We ran PBEsol with spin–orbit coupling + Landauer transport on P at the Σ5 (310)[001] symmetric tilt grain boundary in bcc W (interstitial, 3.15 solute atoms per nm²) (remark: the same calculation in r2SCAN missed its lab check on pure metals' clean boundaries; the solute changed the boundary's structure; may not be converged) and found that its ΔγGB (specific resistance change from the clean GB) is 0.090 fΩ m², its specific resistance is 1.33 fΩ m², its average reflection probability R is 51.8 % and its area-normalised Landauer conductance, G/A is 0.3891 ×10¹⁵ S/m².